Calculated properties

formula, case, functional, remark, transition level above valence band of amorphous InGaZn4O7 (+3/+2) [eV], transition level above valence band of amorphous InGaZn4O7 (+2/+1) [eV]
N on O's site near the interface of amorphous HfO2 on amorphous InGaZn4O7, "1.7 Å into the amorphous HfO2 from interface 2, at a site bonded to 3 Hf", HISS, one site in one model; a metastable level in HSE06; includes a wider rearrangement of the stack; not converged with the cell's size; its depth differs with its charge; the same calculation in HSE06 missed its lab check, 2.62, 2.09